r2SCAN meta-GGA predicts that tetragonal Ti2Cu3 [I4/mmm, tetragonal] has a density of 6.97 g/cm3, a decomposition energy (negative if stable) of 40 meV atom⁻¹, a cohesive energy Ec of 4.31 eV/atom and a density of states at the Fermi level of 0.53 per eV per atom.

r2SCAN meta-GGA predicts that triclinic GaAl2SI5 [P-1, triclinic] has a density of 3.28 g/cm3, a decomposition energy (negative if stable) of 20 meV atom⁻¹ and a cohesive energy Ec of 2.91 eV/atom.